Computed values

| formula | symmetry | case | theory | work function φ [eV] |
|---|---|---|---|---|
| MoW2Ta3 | No. 156 | (11-20)-oriented surface, t_film = 9.1 Å | rev-vdW-DF2 | 5.02 |